When P on Si's site next to P on Si's site in beta-Si3N4 (P63/m) (charge -1, spin 1/2, about C1 symmetry, nucleus: N with 2 Si at 1.64 Å, 2.45 Å from the atom with the most spin) is calculated with DD-PBE0 on HSE06 geometries (remark: this charge is never the stable one), the isotropic hyperfine parameter A_iso of ¹⁴N is 35.6 MHz, the nitrogen-14 anisotropic hyperfine parameter (A∥ − a)/2 is 4.49 MHz, the ¹⁴N quadrupole coupling constant e²qQ/h is -1.36 MHz and the spin-up minus spin-down electron count in the atom's Voronoi cell is 0.102 electrons.